First-principles data

Compound  Case  Method  Remark  Partial charge (Bader) on the reacting gallium at the transition state [e]  Partial charge (Bader) on the reacting phosphorus at the transition state [e]
clean (110) facet of GaP  etch step *GaCl2 + Cl2(g) → *GaCl2-Cl + Cl (on 1 P), where Cl is shared with Ga (Cl2 splitting its Cl-Cl bond; once the site has reacted with 2 Cl2), simulation box with 1.25 nm² in-plane area  r2SCAN+rVV10  the molecule first splits at other atoms; the saddle covers only a later part of the step; charges from the smooth valence density  1.39  -0.65